First-principles data

At the vdW-DF3-opt2 level, InAl3As4 (space group Pc) (remark: doubtful: it includes the strain energy of another functional's geometry) shows a total-energy difference E − E(ordered Pmm2) of 0.937 meV atom⁻¹.
At the LDA level, Y2ScGaN4 (space group Fmmm) (remark: doubtful: it includes the strain energy of another functional's geometry) shows a total-energy difference E − E(ordered Pmm2) of 5.776 meV atom⁻¹.
At the PBEsol level, MgZnHg2SeTe3 (space group Pm) shows a total-energy difference E − E(ordered Pmm2) of -4.852 meV atom⁻¹.
According to HSE06, Al2In2NPAs2 (space group Aem2) (remark: doubtful: it includes the strain energy of another functional's geometry) has a total-energy difference E − E(ordered Pmm2) of -45.34 meV atom⁻¹.
According to optB88-vdW, GaInPAs (space group Ima2) has a total-energy difference E − E(ordered Pmm2) of 5.269 meV atom⁻¹.
At the PBEsol level, In4AsSb3 (space group Pc) shows a total-energy difference E − E(ordered Pmm2) of -0.015 meV atom⁻¹.
According to r²SCAN+rVV10, ScCoBC (space group Pm) (ordered Pm structure with 33% unlike-atom pairs) has a total-energy difference E − E(ordered Pmm2) of -17.49 meV atom⁻¹.